Formula	Case	Functional	Remark	Result
amorphous SiO₂ surface bearing 4.1 OH groups per nm²	bis(ethylcyclopentadienyl)ruthenium adsorbed on a full inhibitor layer of methanesulfonic acid (bound by MeSO3H + OH* → CH3SO3* + H2O; 3.4 per nm²), less one molecule per cell,, 1.45 nm² cell, gas at 10 Pa	transition-state theory on ωB97M-V//r²SCAN+rVV10	not checked against measurements; one patch of a glass that a learned potential made; the slab has a lower form; with estimated vibrations	log10 of the equilibrium fractional coverage by the intact molecule, ignoring reactions (250 °C) -5.9
bare platinum(111)	MoCl5 adsorbed on a full inhibitor layer of acetic acid (bound by AcOH → C2H3O2* + ½ H2; 7.2 per nm²), 1.67 nm² cell, gas at 10 Pa	transition-state theory on r²SCAN+rVV10	not checked against measurements; each molecule is taken to wait as the bound ion; the adsorbed precursor is ionized, so this holds only at about one per cell; with estimated vibrations	log10 of the equilibrium fractional coverage by the intact molecule, ignoring reactions (400 °C) -2.3